We ran hybrid DFT (HSE06) on LiFeF₄ in Cmmm (uniaxial [100] strain of +1.6%, laterally clamped) and found that its net moment is 0.00 μB per atom.
We ran DFT (r2SCAN) on AgCu₂GaO₄ in I4̄2m and found that its net moment is 0.25 μB per atom.
When NiGa₂Se₄ in I4̄2m is calculated with hybrid DFT (HSE06), the net moment is 0.00 μB per atom.
When EuNiZnAl₂ in I4mm is calculated with PBEsol+SOC, the net moment is 1.35 μB per atom.
When Pd6FeCoAg4 in I4/mmm is calculated with DFT (r2SCAN) (remark: not the ground state), the net moment is 0.54 μB per atom.
When AgCuV2O4 in P-6m2 is calculated with HSE03 (remark: doubtful: it relaxed to a cell whose proportions differ from the given one's by over 8%), the net moment is 0.50 μB per atom.
We ran v2-sregTM on Ta₃Co₂In₃ in P6̄2m and found that its net moment is 0.26 μB per atom.
When In2MnZnF6 in Fm-3m is calculated with r2SCAN+rVV10, the net moment is 0.50 μB per atom.